Calculated properties

crystal  symmetry  functional  optical absorption edge at 1 μm⁻¹ (direct transitions only) [eV]  calculated optical absorption onset relative to E_g [eV]  optical absorption edge at 10 μm⁻¹ (direct transitions only) [eV]  absorption coefficient at 589 nm from direct transitions [per μm]  ideal solar cell efficiency for a 0.5 μm thick absorber with direct absorption only [%]
K₆MnS₄  P6₃mc, hexagonal  r2SCAN+rVV10 shifted to the HSE06 gap  2.84  0.06  4.25  0.00  6.5